First-principles data

r2SCAN+rVV10 predicts that Mo(C6H6)2 adsorbed on a-HfO₂ (6.7 OH/nm²) (1.19 nm² surface unit cell) (remark: one patch of a glass that a learned potential made) has a shortest distance from the molecule's H to the surface's Hf of 2.94 Å and a net Bader charge of the adsorbed molecule of 0.03 e.